Calculated properties

Calculations on P6_3mc ZnO with a substitutional Mo_Zn concentration of 5.9×10²⁰ cm⁻³ (1.39% of Zn sites) (periodic dopant array, charge state q = 0, cell fixed to the undoped r2SCAN lattice, local symmetry 3m, no SOC) with TASK on r2SCAN geometries (remark: not checked against measurements) yield a share of the conduction band edge on Mo of 0.8 % and a spin splitting of the conduction band edge (minority minus majority) of 0.032 eV.